DFT results

## an interstitial O2 molecule in amorphous In-Ga oxide (In:Ga = 1:5)
HSE06 (relaxed in HSE06) results
remark: a learned potential made the glass; not checked against measurements, and a related check on crystals missed
standard deviation across sites adjacent to voids of the effective correlation energy U: 0.36 eV